Computed values

According to r²SCAN+D3(BJ), Zr3SeTe5 (P3m1) has a density of states within about 0.4 eV of the Fermi level of 0.218 states/eV per atom.

According to DFT (r2SCAN), F substituting for O in CaRh3O4 (Pm-3n) (1 in 16) has a density of states within about 0.4 eV of the Fermi level of 0.731 states/eV per atom.

According to DFT (r2SCAN), the Fe_Ti defect in tetragonal zinc orthotitanate (site fraction 1/4) has a calculated widest gap near the Fermi level of 0.901 eV and a calculated gap between filled and empty levels of 0.901 eV. When undoped Zn2TiO4 (cubic inverse spinel, Fd-3m) is measured, the optical gap is 3.44 eV (direct Tauc plot, phase assigned within multiphase powder, diffuse reflectance Tauc plot).

At the r²SCAN+D4 level, BaSrTl4O4 (P2/m) (remark: doubtful: it includes the strain energy of another functional's geometry) shows a formation energy of -1.6 eV per atom.

According to hybrid DFT (HSE06), the SrMg2O3(0 1 0) surface (Immm) (6.2 Å thick) has a calculated band gap of 3.3 eV.

At the SevenNet-l3i5 (machine-learned potential) level, the I_Yb[0] defect in YbBi2O4I (P4/mmm) (32 atoms per supercell, pure elements as reference) shows a formation energy of 4.4 eV.

According to hybrid DFT (HSE06), the (11-20) surface of Ni3Si4 (R-3m) (9.0 Å film) has a work function of 4.9 eV.

According to r²SCAN+D3(BJ), a 2D slab of CoC4N2H8O4 (C2/m) (1L nanosheet) has a net magnetic moment of 0.2 μB per atom.

At the DFT (r2SCAN) level, the Zn_Al defect in Sc3RhAl3Si2 (P-62m) (site fraction 1/9) shows a lattice constant a of 6.576 Å, a lattice constant c of 4.066 Å, a mean distance from the doped site to its 12 nearest neighbours of 2.860 Å and a change in volume per atom of -0.276 %.

According to HISS, the SrAuP(0 0 1) surface (P213) (9.8 Å thick) has an ionization potential of 4.2 eV.

According to HISS+SOC, the VMo(1 1 0) surface (Pm-3m) (12.9 Å thick) has a calculated band gap of 0.0 eV.

According to HSE12, Fe3CoNi2Ge3 (Amm2) has a net magnetic moment of 1.1 μB per atom.